Calculated properties

HSE06 gives Mo_i in 4H-carborundum (4H polytype, charge +1, spin 1/2, about C3v symmetry, nucleus: Si with 4 C at 1.83 to 1.88 Å, 3.99 Å from the atom with the most spin, mean of 3 alike) (remark: the isotropic part lacks core polarization) a weakest principal silicon-29 hyperfine coupling of 3.63 MHz, a ²⁹Si principal hyperfine coupling constant (intermediate in magnitude) of 4.18 MHz and a largest-magnitude principal component of A(²⁹Si) of 4.72 MHz.